Computed values

* β-Si3N4 in P63/m, No. 176, Pt-for-Si substitution (PtSi), net spin 0 μB at charge -2 and 1 μB at charge -3: r²SCAN + one-dimensional multiphonon theory with HSE06 coupling (remark: the spin is unsure; one vibration describes it poorly; other routes probably dominate; such values missed their lab check badly, and real capture can be far faster) direct multiphonon capture cross-section at 300 K (hole capture at charge -3) 1.1e-21 cm²
* c-Si, B interstitial (B_{i}), net spin 1 μB at charge 0 and 0 μB at charge -1: HSE06 + one-dimensional multiphonon theory (remark: one charge is never the lowest (negative U); from an extrapolated curve; other routes probably dominate; such values missed their lab check badly, and real capture can be far faster) direct multiphonon capture cross-section at 300 K (hole capture at charge -1) 6.4e-19 cm², direct multiphonon capture cross-section at 150 K (hole capture at charge -1) 1.1e-20 cm², direct multiphonon capture cross-section at 450 K (hole capture at charge -1) 7.2e-18 cm², direct multiphonon capture coefficient at 300 K (hole capture at charge -1) 9.9e-12 cm³/s, activation energy of the capture cross-section near 300 K (hole capture at charge -1) 0.16 eV
* 4H-SiC in P63mc, Be on Si's site, on the hexagonal site of Si, net spin 2 μB at charge 0 and 1 μB at charge -1: r²SCAN + one-dimensional multiphonon theory with HSE06 coupling (remark: the spin is unsure; from an extrapolated curve; near or past the s-wave limit, so it only shows fast capture; such values missed their lab check badly, and real capture can be far faster) direct multiphonon capture cross-section at 300 K (hole capture at charge -1) 1e-12 cm²
* alpha-Al2O3, P-for-O substitution (PO), net spin 0 μB at charge +1 and 1 μB at charge 0: r²SCAN + one-dimensional multiphonon theory with HSE06 coupling (remark: a lower electronic state was found; from an extrapolated curve; other routes probably dominate; such values missed their lab check badly, and real capture can be far faster) direct multiphonon capture cross-section at 300 K (electron capture at charge +1) 3.6e-16 cm²
* m-HfO2, B interstitial (B_{i}), net spin 1 μB at charge +2 and 0 μB at charge +1, in a metastable form at charge +2: HSE06 + one-dimensional multiphonon theory (remark: one charge is never the lowest (negative U); the host also self-traps holes; such values missed their lab check badly, and real capture can be far faster) direct multiphonon capture cross-section at 300 K (hole capture at charge +1) 1.5e-22 cm², direct multiphonon capture cross-section at 150 K (hole capture at charge +1) 2.3e-24 cm², direct multiphonon capture cross-section at 450 K (hole capture at charge +1) 2.8e-21 cm², direct multiphonon capture coefficient at 300 K (hole capture at charge +1) 9.7e-16 cm³/s, activation energy of the capture cross-section near 300 K (hole capture at charge +1) 0.18 eV
* wurtzite ZnO, Li-for-Zn substitution (LiZn), net spin 1 μB at charge 0 and 0 μB at charge -1: HSE06 + one-dimensional multiphonon theory (remark: this level is far from its measurements; from an extrapolated curve; near or past the s-wave limit, so it only shows fast capture; such values missed their lab check badly, and real capture can be far faster) direct multiphonon capture cross-section at 300 K (hole capture at charge -1) 3.4e-13 cm², direct multiphonon capture cross-section at 150 K (hole capture at charge -1) 4.1e-13 cm², direct multiphonon capture cross-section at 450 K (hole capture at charge -1) 3.1e-13 cm², direct multiphonon capture coefficient at 300 K (hole capture at charge -1) 3e-06 cm³/s, activation energy of the capture cross-section near 300 K (hole capture at charge -1) 0.00 eV
* monoclinic ZrO2, Rh-for-Zr substitution (RhZr), net spin 1 μB at charge -2 and 0 μB at charge -3: HSE06 + one-dimensional multiphonon theory (remark: one charge is never the lowest (negative U); such values missed their lab check badly, and real capture can be far faster) direct multiphonon capture cross-section at 300 K (electron capture at charge -2) 5.8e-21 cm², direct multiphonon capture cross-section at 150 K (electron capture at charge -2) 3.6e-22 cm², direct multiphonon capture cross-section at 450 K (electron capture at charge -2) 2.3e-20 cm², direct multiphonon capture coefficient at 300 K (electron capture at charge -2) 3.9e-14 cm³/s, activation energy of the capture cross-section near 300 K (electron capture at charge -2) 0.09 eV
* wurtzite AlN in P63mc, B on Al's site, net spin 1 μB at charge +1 and 0 μB at charge 0: r²SCAN + one-dimensional multiphonon theory with HSE06 coupling (remark: from an extrapolated curve; such values missed their lab check badly, and real capture can be far faster) direct multiphonon capture cross-section at 300 K (hole capture at charge 0) 7.4e-22 cm²
* wurtzite GaN, missing Ga atom complexed with a B-for-Ga substitution (VGa–BGa), net spin 1 μB at charge -2 and 0 μB at charge -3: HISS + one-dimensional multiphonon theory with HSE06 coupling (remark: other routes probably dominate; such values missed their lab check badly, and real capture can be far faster) direct multiphonon capture cross-section at 300 K (electron capture at charge -2) 2.8e-24 cm²
* ZB GaAs, Ru-for-Ga substitution (RuGa), net spin 1 μB at charge 0 and 2 μB at charge -1: HSE06 + one-dimensional multiphonon theory (remark: the spin is unsure; from an extrapolated curve; depends on where the coupling is taken; such values missed their lab check badly, and real capture can be far faster) direct multiphonon capture cross-section at 300 K (electron capture at charge 0) 3.8e-19 cm², direct multiphonon capture cross-section at 150 K (electron capture at charge 0) 3.3e-19 cm², direct multiphonon capture cross-section at 450 K (electron capture at charge 0) 3.5e-19 cm², direct multiphonon capture coefficient at 300 K (electron capture at charge 0) 1.8e-11 cm³/s, activation energy of the capture cross-section near 300 K (electron capture at charge 0) 0.00 eV
* C-type Y2O3, missing O atom (VO), net spin 1 μB at charge +1 and 0 μB at charge 0: HSE06 + one-dimensional multiphonon theory (remark: other routes probably dominate; such values missed their lab check badly, and real capture can be far faster) direct multiphonon capture cross-section at 300 K (electron capture at charge +1) 9.4e-15 cm², direct multiphonon capture cross-section at 150 K (electron capture at charge +1) 8.9e-15 cm², direct multiphonon capture cross-section at 450 K (electron capture at charge +1) 1.3e-14 cm², direct multiphonon capture coefficient at 300 K (electron capture at charge +1) 1.5e-07 cm³/s, activation energy of the capture cross-section near 300 K (electron capture at charge +1) 0.02 eV
* InGaZnO4 in P2/m, technetium atom occupying a gallium lattice site, ordered cation arrangement, net magnetization 2 μB (q = +2), 3 μB (q = +1): DD-r²SCAN + one-dimensional multiphonon theory with HSE06 coupling (remark: from an extrapolated curve; other routes probably dominate; such values missed their lab check badly, and real capture can be far faster) direct multiphonon capture cross-section at 300 K (electron capture at charge +2) 4.1e-16 cm²
* α-quartz SiO2, Cu-for-Si substitution (CuSi), net spin 3 μB at charge 0 and 2 μB at charge -1: HISS + one-dimensional multiphonon theory with HSE06 coupling (remark: from an extrapolated curve; near or past the s-wave limit, so it only shows fast capture; depends on where the coupling is taken; such values missed their lab check badly, and real capture can be far faster) direct multiphonon capture cross-section at 300 K (hole capture at charge -1) 2.2e-15 cm²
* Si2N2O in Cmc21, interstitial H, net spin 0 μB at charge +1 and 1 μB at charge 0: r²SCAN + one-dimensional multiphonon theory with HSE06 coupling (remark: a lower electronic state was found; one charge is never the lowest (negative U); one vibration describes it poorly; such values missed their lab check badly, and real capture can be far faster) direct multiphonon capture cross-section at 300 K (hole capture at charge 0) 3.6e-16 cm²
* bixbyite In2O3 in Ia-3, No. 206, Li-for-In substitution (LiIn), on the In site with 6 O neighbours at a mean 2.19 Å, net spin 1 μB at charge +1 and 0 μB at charge 0: DD-r²SCAN + one-dimensional multiphonon theory with HSE06 coupling (remark: the same atoms are lower as another defect; the carrier changes its orbital on the way; the host also self-traps holes; from an extrapolated curve; near or past the s-wave limit, so it only shows fast capture; depends on where the coupling is taken; such values missed their lab check badly, and real capture can be far faster) direct multiphonon capture cross-section at 300 K (hole capture at charge 0) 2e-14 cm²
* beta-Ga2O3 in C2/m, No. 12, Li-for-Ga substitution (LiGa), on the Ga site with 4 O neighbours at a mean 1.84 Å, net spin 1 μB at charge -1 and 0 μB at charge -2, in a metastable form at charge -2: r²SCAN + one-dimensional multiphonon theory with HSE06 coupling (remark: depends on where the coupling is taken; such values missed their lab check badly, and real capture can be far faster) direct multiphonon capture cross-section at 300 K (electron capture at charge -1) 2e-24 cm²
* HfZrO4 in Pc, No. 7, Pt-for-Hf substitution (PtHf), net spin 1 μB at charge -1 and 0 μB at charge -2, in a metastable form at charge -1: HISS + one-dimensional multiphonon theory with HSE06 coupling (remark: the host also self-traps holes; from an extrapolated curve; other routes probably dominate; near or past the s-wave limit, so it only shows fast capture; depends on where the coupling is taken; such values missed their lab check badly, and real capture can be far faster) direct multiphonon capture cross-section at 300 K (hole capture at charge -2) 7.1e-19 cm²